Computed values

With HISS, we obtain for interstitial O in amorphous In-Ga-Zn oxide (In:Ga:Zn = 1:1:2) (at a site where it rests at charge 0 as a peroxide ion, with O bonded to Ga at 1.93 Å, In at 2.19 Å, and O bonded to In at 2.07 Å, Zn at 2.20 Å) (remark: a learned potential made the glass; not checked against measurements, and a related check on crystals missed; a single hole may be bound too weakly; one site in one model) an effective two-electron correlation energy (U_eff) of -0.42 eV.
Calculations on a substitutional niobium dopant in diamond cubic Si in No. 227 (q = +1, Nb relaxed off-site, no electron–phonon scattering, defect density 1e20 cm⁻³) with PBEsol (partly with r2SCAN force constants) + T-matrix and Boltzmann transport (remark: the same calculation in r2SCAN missed its lab check on dopants that give free carriers; from a small supercell, whose images affect the defect strongly) yield an average phonon-defect relaxation rate 1/τ at 1 THz, force-constant change only of 0.24 ns⁻¹, an average phonon-defect relaxation rate 1/τ at 1.5 THz, force-constant change only of 1.3 ns⁻¹, an average phonon-defect relaxation rate 1/τ at 2 THz, force-constant change only of 5.1 ns⁻¹, an average phonon-defect relaxation rate 1/τ at 3 THz, force-constant change only of 110 ns⁻¹, an average phonon-defect relaxation rate 1/τ at 4 THz, force-constant change only of 130 ns⁻¹ and an average phonon-defect relaxation rate 1/τ at 6 THz, force-constant change only of 120 ns⁻¹.
Calculations on a Br atom (bonded to Sn; accepting an H bond from O; one of 4 alike) of intact adsorbed SnBr4 on hydroxylated α-Al2O3(0001) termination with 15.3 μ-OH/nm² (adsorbed at an areal density of 0.73/nm²) with HSE06 ΔSCF on r2SCAN+rVV10 geometries (remark: its lab check passed, but had no case like this; a bond of the surface opens; less sure, as electrons probably drifted into a level that the hole pulls down) yield an EB(Br 3d5/2) (adsorbate-free surface E_vac = 0, calibrated to one experimental line) of 73.61 eV.
Calculations on the gas-phase reaction (CH3)2NNH2 → N(CH3)2 + NH2 with a collision-limit estimate on ωB97M(2)//PBE0-D3(BJ) with Lindemann falloff (remark: not checked against measurements) yield a decadic logarithm of the maximum rate coefficient in s⁻¹ at 300 °C in 100 Pa of N2 of -5.4.
Calculations on interstitial Cr in Si2ON2 in Cmc21 with r2SCAN (remark: this charge state isn't settled) yield a nearest-neighbour Cr–O distance, charge state -1 of 2.28 Å and a nearest-neighbour Cr–N distance, charge state -3 of 2.11 Å.
Calculations on the reaction RuO4 → RuO3* + O* (dissociative adsorption) on clean Mo(110) (A = 1.12 nm² per surface cell) with r2SCAN+rVV10 (remark: not checked against measurements; other bonds change too) yield an energy change on going from the separated reactants to the product of -10.21 eV.
With rev-vdW-DF2, we obtain for Ir(CH3NC(CH2)NCH3)(CO)2 adsorbed on Si-terminated IrSi(011) (axes b < a < c) (remark: this method missed its lab check) an energy of formation from Ir(s), CH4(g), NH3(g), H2O(g) and H2(g) of 6.01 eV.
With r2SCAN, we obtain for the N interstitial at the coincidence interface between tetragonal MoSi2(110) and Ta-terminated TaN(0001) (WC structure) (1 solute per 0.71 nm², 4:9 surface unit cell match, twist angle 0.1°, TaN strain 2.8% and 2.5%) (remark: this method missed its lab check; an idealized interface, with no sites tried inside the TaN; the host has moments that may be an artifact; the conductor would break within itself first) an effect of solute on work of separation, per solute atom, Rice-Wang (positive = cohesion-enhancing, negative = embrittling), MoSi2-side fracture surface carrying the solute of -0.20 eV and a change in work of separation per unit area, solute on the MoSi2 fracture surface of -0.05 J/m2.
With DD-r2SCAN, we obtain for In on Sn's site in rutile SnO2 in P42/mnm (in its lowest form at each charge) (remark: the supercell may bias an open shell's anisotropy; not checked against measurements) a lowest principal value of the defect elastic dipole, q = +1, Fermi energy at the valence-band maximum (expansion positive) of -0.5 eV, a second-largest principal value of the elastic dipole tensor Pij at q = +1 with the Fermi level at the valence band edge (positive sign for expansion) of 11.1 eV and a P_max(q = +1, EF = E_VBM), largest eigenvalue of the elastic dipole tensor (positive = expansion) of 18.7 eV.
Calculations on Mn at the Σ7 (321)[-111] symmetric tilt grain boundary in fcc Ir (one solute atom per 0.83 nm²) with RPBE (remark: the same calculation in r2SCAN missed its lab check) yield a ΔE_seg for the most stable segregation site, bulk Ir substitutional reference (negative = attractive) of -0.02 eV.
With ωB97X-D3(BJ), we obtain for gaseous MgCl(NHtBu)⁺ (doublet, cation of: (tert-butylamido)chloromagnesium) a charge on the Mg atom from Hirshfeld population analysis (HPA) of 0.75 e, a charge on the Cl atom from Hirshfeld population analysis (HPA) of -0.30 e, a Hirshfeld charge on the tert-butylamido ligand of 0.55 e, a Hirshfeld Nα − Nβ for the Mg atom of 0.04, a Hirshfeld Nα − Nβ for the Cl atom of 0.00 and a Hirshfeld spin population on the tert-butylamido ligand of 0.96.
With RPBE on r2SCAN geometries, we obtain for substitutional Mo on the Ti site in amorphous TiN (mean across local environments, one per site) (remark: not checked against measurements; a learned potential made the glass) an E_f of the substitutional defect relative to bulk Mo and bulk Ti of 2.23 eV.
With HSE06 ΔSCF, we obtain for a Si atom (bonded to 3 O at 1.61 to 1.64 Å and 1 Si at 2.40 Å; bonded to the added O; 0.3 Å into the Si from the interface) at interstitial O (charge 0; 0.9 Å into the Si from the interface) in a stack of Si4O5N2 on Si(001) (remark: atoms' shifts narrowly missed their lab check; one small model of the interface; the frozen core made Si's shifts 12% too large in test molecules) a Si 2p binding energy minus its mean over interior atoms of the silicon without the defect of 2.56 eV.
With r2SCAN, we obtain for an In atom (bonded to 6 O; 3.93 Å from the defect) at interstitial H (charge +1; as a hydroxyl; nearest metals Zn at 2.4 Å, Zn at 2.6 Å, In at 2.6 Å, In at 2.8 Å and In at 3.0 Å) in amorphous In-Zn oxide (In:Zn = 1:1) (remark: not checked against measurements; a learned potential made the glass; without the cell's charged background, about 0.2 eV higher per unit of positive charge; with the core hole its sign may differ) an In 1s XPS binding energy shift (initial-state approximation) referenced to the mean of all In sites in the defect-free film of 0.12 eV and a ΔEB(In 1s, initial state) with respect to the same site in the defect-free cell of 0.39 eV.
Calculations on antisite nitrogen on the aluminum sublattice in wurtzite AlN in No. 186 (most stable geometry for each charge state) with DD-r2SCAN (remark: not checked against measurements) yield a lowest principal elastic dipole moment at charge 0 (positive sign: defect expands the lattice) of -14.2 eV, a middle principal value of the elastic dipole tensor Pij at q = 0 (positive = expands the crystal) of -13.9 eV and an elastic dipole tensor, max. principal value (q = 0, > 0 for expansion) of 4.1 eV.
With DD-PBE0 on HSE06 geometries, we obtain for B on Si's site next to C on Si's site in beta-Si3N4 in P63/m (charge 0, spin 1/2, about C1 symmetry, nucleus: Si with 4 N at 1.72 to 1.73 Å, 1.72 Å from the atom with the most spin, the lower in isotropic coupling's size of 2 such) (remark: the isotropic part lacks core polarization) an isotropic hyperfine interaction with the ²⁹Si nucleus of 30.4 MHz and a ²⁹Si anisotropic hyperfine parameter b (with A∥ = a + 2b) of 0.69 MHz.